First-principles data

r²SCAN+U run on HfV2O6 (space group C2/m) finished: rms displacement along one axis at 298 K (Hf) = 0.076 Å, rms displacement along one axis at 298 K (V) = 0.067 Å, rms displacement along one axis at 298 K (O) = 0.094 Å
r²SCAN+U run on Mg14ZnFeO16 (space group Pmmm) finished: rms displacement along one axis at 298 K (Mg) = 0.064 Å, rms displacement along one axis at 298 K (Zn) = 0.066 Å, rms displacement along one axis at 298 K (Fe) = 0.061 Å, rms displacement along one axis at 298 K (O) = 0.064 Å
r²SCAN run on rock-salt LiCl (space group Fm-3m) finished: rms displacement along one axis at 298 K (Li) = 0.162 Å, rms displacement along one axis at 298 K (Cl) = 0.116 Å
r²SCAN run on Cs3Rh2F9 (space group P63/mmc) finished: rms displacement along one axis at 298 K (Cs) = 0.166 Å, rms displacement along one axis at 298 K (Rh) = 0.136 Å, rms displacement along one axis at 298 K (F) = 0.166 Å
r²SCAN+rVV10 run on Ni2SbTe2 (space group P63/mmc) finished: rms displacement along one axis at 298 K (Ni) = 0.089 Å, rms displacement along one axis at 298 K (Sb) = 0.085 Å, rms displacement along one axis at 298 K (Te) = 0.090 Å
r²SCAN run on SrLa2HfO6 (space group R3) finished: rms displacement along one axis at 298 K (Sr) = 0.082 Å, rms displacement along one axis at 298 K (La) = 0.080 Å, rms displacement along one axis at 298 K (Hf) = 0.067 Å, rms displacement along one axis at 298 K (O) = 0.094 Å
r²SCAN run on Ti5Ge4 (space group Pnma) finished: rms displacement along one axis at 298 K (Ti) = 0.069 Å, rms displacement along one axis at 298 K (Ge) = 0.069 Å
r²SCAN run on Li8PbO6 (space group R-3) finished: rms displacement along one axis at 298 K (Li) = 0.113 Å, rms displacement along one axis at 298 K (Pb) = 0.063 Å, rms displacement along one axis at 298 K (O) = 0.085 Å
r²SCAN run on Ca4HoO(BO3)3 (space group Cm) finished: rms displacement along one axis at 298 K (Ca) = 0.096 Å, rms displacement along one axis at 298 K (Ho) = 0.080 Å, rms displacement along one axis at 298 K (B) = 0.082 Å, rms displacement along one axis at 298 K (O) = 0.109 Å
r²SCAN run on Ag6RhF12 (space group R-3) finished: rms displacement along one axis at 298 K (Ag) = 0.130 Å, rms displacement along one axis at 298 K (Rh) = 0.106 Å, rms displacement along one axis at 298 K (F) = 0.162 Å
r²SCAN run on InN (space group F-43m) finished: rms displacement along one axis at 298 K (In) = 0.075 Å, rms displacement along one axis at 298 K (N) = 0.079 Å
r²SCAN+U run on Y3VO5(OH)3 (space group P21/m) finished: rms displacement along one axis at 298 K (Y) = 0.067 Å, rms displacement along one axis at 298 K (V) = 0.062 Å, rms displacement along one axis at 298 K (O) = 0.087 Å, rms displacement along one axis at 298 K (H) = 0.166 Å
r²SCAN run on CdBeSe2 (space group I-42d) finished: rms displacement along one axis at 298 K (Cd) = 0.117 Å, rms displacement along one axis at 298 K (Be) = 0.104 Å, rms displacement along one axis at 298 K (Se) = 0.094 Å
r²SCAN run on La3Pd4Zn4 (space group Immm) finished: rms displacement along one axis at 298 K (La) = 0.111 Å, rms displacement along one axis at 298 K (Pd) = 0.116 Å, rms displacement along one axis at 298 K (Zn) = 0.123 Å
r²SCAN run on MoAl12 (space group Im-3) finished: rms displacement along one axis at 298 K (Mo) = 0.057 Å, rms displacement along one axis at 298 K (Al) = 0.086 Å
r²SCAN+rVV10 run on Rb2Se2 (space group P-62m) finished: rms displacement along one axis at 298 K (Rb) = 0.166 Å, rms displacement along one axis at 298 K (Se) = 0.163 Å
r²SCAN run on disodium tellurite (space group P21/c) finished: rms displacement along one axis at 298 K (Na) = 0.124 Å, rms displacement along one axis at 298 K (Te) = 0.089 Å, rms displacement along one axis at 298 K (O) = 0.111 Å
r²SCAN+rVV10 run on InGeTe3 (space group P-31m) finished: rms displacement along one axis at 298 K (In) = 0.140 Å, rms displacement along one axis at 298 K (Ge) = 0.118 Å, rms displacement along one axis at 298 K (Te) = 0.125 Å
r²SCAN run on beta-La2WO6 finished: rms displacement along one axis at 298 K (La) = 0.086 Å, rms displacement along one axis at 298 K (W) = 0.066 Å, rms displacement along one axis at 298 K (O) = 0.097 Å
r²SCAN run on 3C-aluminum nitride finished: rms displacement along one axis at 298 K (Al) = 0.055 Å, rms displacement along one axis at 298 K (N) = 0.058 Å
r²SCAN run on Rb2PtC2 (space group P-3m1) finished: rms displacement along one axis at 298 K (Rb) = 0.167 Å, rms displacement along one axis at 298 K (Pt) = 0.123 Å, rms displacement along one axis at 298 K (C) = 0.129 Å
r²SCAN run on Ir3S8 (space group R-3) finished: rms displacement along one axis at 298 K (Ir) = 0.053 Å, rms displacement along one axis at 298 K (S) = 0.065 Å
r²SCAN+rVV10 run on SrHgGeSe4 (space group Ama2) finished: rms displacement along one axis at 298 K (Sr) = 0.129 Å, rms displacement along one axis at 298 K (Hg) = 0.211 Å, rms displacement along one axis at 298 K (Ge) = 0.107 Å, rms displacement along one axis at 298 K (Se) = 0.120 Å
r²SCAN+U run on SrMoSbO6 (space group P-31c) finished: rms displacement along one axis at 298 K (Sr) = 0.097 Å, rms displacement along one axis at 298 K (Mo) = 0.079 Å, rms displacement along one axis at 298 K (Sb) = 0.077 Å, rms displacement along one axis at 298 K (O) = 0.098 Å
r²SCAN+U run on BaCrF5 (space group P212121) finished: rms displacement along one axis at 298 K (Ba) = 0.097 Å, rms displacement along one axis at 298 K (Cr) = 0.083 Å, rms displacement along one axis at 298 K (F) = 0.117 Å
r²SCAN run on TiW3 (space group P4/mmm) finished: rms displacement along one axis at 298 K (Ti) = 0.062 Å, rms displacement along one axis at 298 K (W) = 0.055 Å
r²SCAN run on SrZnAsO (space group P-3m1) finished: rms displacement along one axis at 298 K (Sr) = 0.086 Å, rms displacement along one axis at 298 K (Zn) = 0.095 Å, rms displacement along one axis at 298 K (As) = 0.086 Å, rms displacement along one axis at 298 K (O) = 0.092 Å
r²SCAN run on magnesium phosphide (space group P42/nmc) finished: rms displacement along one axis at 298 K (Mg) = 0.103 Å, rms displacement along one axis at 298 K (P) = 0.091 Å
r²SCAN run on Li2PO2N (space group Cmc21) finished: rms displacement along one axis at 298 K (Li) = 0.102 Å, rms displacement along one axis at 298 K (P) = 0.060 Å, rms displacement along one axis at 298 K (O) = 0.081 Å, rms displacement along one axis at 298 K (N) = 0.075 Å
r²SCAN run on potassium hexahydroxoplumbate(IV) (space group R-3) finished: rms displacement along one axis at 298 K (K) = 0.143 Å, rms displacement along one axis at 298 K (Pb) = 0.102 Å, rms displacement along one axis at 298 K (O) = 0.131 Å, rms displacement along one axis at 298 K (H) = 0.168 Å
r²SCAN+rVV10 run on InAlSb2 (space group P-4m2) finished: rms displacement along one axis at 298 K (In) = 0.118 Å, rms displacement along one axis at 298 K (Al) = 0.113 Å, rms displacement along one axis at 298 K (Sb) = 0.107 Å
r²SCAN run on half-Heusler ErNiSb (space group F-43m) finished: rms displacement along one axis at 298 K (Er) = 0.069 Å, rms displacement along one axis at 298 K (Ni) = 0.080 Å, rms displacement along one axis at 298 K (Sb) = 0.068 Å